Calculated properties

AlGa₂N₂Sb (Cm) by RPA@r2SCAN (remark: doubtful: it includes the strain energy of another functional's geometry) → E_form -0.37 eV/atom
W₃Ti₃Ge₂Si (P6̄2m) by HSE06 → mean atomic volume 15.3 Å³ per atom
HfMgF₆ (Fm3̄m) by LDA → GH 41.64 GPa, polycrystalline Young's modulus (Hill) 108.4 GPa, C11 227.7 GPa, C12 22.54 GPa, C44 20.39 GPa
BiFrCl₆ (R3̄) by r2SCAN → mean atomic volume 32.5 Å³ per atom